alpha-GaN, Zn_Ga-Va_Ga, charge -1, spin 3/2, about C1 symmetry, nucleus: Ga with 4 N at 1.90 to 1.96 Å, 1.9 Å from the atom with the most spin by HSE (remark: the isotropic part lacks core polarization) -> ⁶⁹Ga A-tensor eigenvalue of least magnitude -35.3 MHz, intermediate-magnitude principal value of the ⁶⁹Ga hyperfine tensor -37.1 MHz, gallium-69 hyperfine parameter along the principal axis of strongest coupling -38.0 MHz
β-Ga2O3 (space group C2/m, no. 12), Hf_Ga-Mg_Ga, charge +1, spin 1/2, on the Ga site with 6 O at a mean 2.00 Å and the Ga site with 6 O at a mean 2.00 Å, about C1 symmetry, nucleus: Ga with 6 O at 1.93 to 2.09 Å, 2.09 Å from the atom with the most spin by HSE (remark: the isotropic part lacks core polarization) -> ⁶⁹Ga A-tensor eigenvalue of least magnitude -40.7 MHz, intermediate-magnitude principal value of the ⁶⁹Ga hyperfine tensor -41.3 MHz, gallium-69 hyperfine parameter along the principal axis of strongest coupling -42.1 MHz